First-principles data

formula & symmetry & theory & remark & mixing energy relative to Ca$_2$GeO$_4$ and Sr$_2$GeO$_4$ in the I4/mmm structure [meV/atom] \\
\hline
orthorhombic SrCa$_3$Ge$_2$O$_8$ & Amm2, #38 & WC & doubtful: it includes the strain energy of another functional's geometry & 8.925 \\
orthorhombic SrCaGeO$_4$ & Cmcm, #63 & r²SCAN & - & 14.41 \\